PW91 gives the orthorhombic NbMo2(100) surface in #69 (8.0 Å film) (remark: doubtful: it includes the strain energy of another functional's geometry) a surface energy σ of 3.05 J m⁻².
GGA-PBEsol gives C substituting for N (C_N) (next to 3 In and 3 Y) in rhombohedral ordered YSc0.5In0.5N2 in #160 (6.25% C) an a-axis lattice constant of 3.362 Å, a c-axis lattice parameter of 32.27 Å, a mean distance between the dopant and its 6 nearest neighbours of 2.359 Å and a relative variation of the volume per atom of 0.714 %.
r2SCAN meta-GGA predicts that Sr2HfTiO6 in I4/m (remark: doubtful) has a hole conductivity effective mass (directional harmonic mean) of 1.862 m_e.
GGA-PBEsol gives the monoclinic Au3CuSn4(100) surface in #12 (16.2 Å film) a surface energy σ of 1.02 J m⁻².